Computed values

- baddeleyite (zirconia), H interstitial neighboring a H interstitial (H$_{i}$–H$_{i}$), charge -1, spin 1/2, about C1 symmetry, nucleus: H with 1 O at 0.98 Å and 1 Zr at 2.40 Å, part of the defect, 2.4 Å from the atom with the most spin: HSE06 (remark: this charge is never the stable one) smallest-magnitude principal value of the ¹H hyperfine tensor 9.05 MHz, intermediate-magnitude principal value of the ¹H hyperfine tensor 10.3 MHz, ¹H principal hyperfine coupling constant (largest in magnitude) 17.2 MHz
- α-Al2O3 [R-3c], Ge on Al's site next to interstitial H, charge +1, spin 1/2, about C1 symmetry, nucleus: H with 1 O at 0.99 Å, part of the defect, 3.37 Å from the atom with the most spin: HSE06 (remark: this charge is never the stable one) smallest-magnitude principal value of the ¹H hyperfine tensor 36.1 MHz, intermediate-magnitude principal value of the ¹H hyperfine tensor 37.0 MHz, ¹H principal hyperfine coupling constant (largest in magnitude) 43.9 MHz
- diamond cubic silicon, Fe interstitial neighboring a H interstitial (Fe$_{i}$–H$_{i}$), charge +1, spin 1, about Cs symmetry, nucleus: H with 2 Si at 1.64 to 1.72 Å, part of the defect, 3.09 Å from the atom with the most spin: HSE06 smallest-magnitude principal value of the ¹H hyperfine tensor -78.5 MHz, intermediate-magnitude principal value of the ¹H hyperfine tensor -87.2 MHz, ¹H principal hyperfine coupling constant (largest in magnitude) -88.3 MHz
- sinoite (disilicon dinitride oxide), Si-site P neighboring a H interstitial (P$_{Si}$–H$_{i}$), charge -1, spin 1/2, about C1 symmetry, nucleus: H with 1 N at 1.03 Å, part of the defect, 2.75 Å from the atom with the most spin: HSE06 (remark: this charge is never the stable one) smallest-magnitude principal value of the ¹H hyperfine tensor -2.05 MHz, intermediate-magnitude principal value of the ¹H hyperfine tensor -3.24 MHz, ¹H principal hyperfine coupling constant (largest in magnitude) 4.64 MHz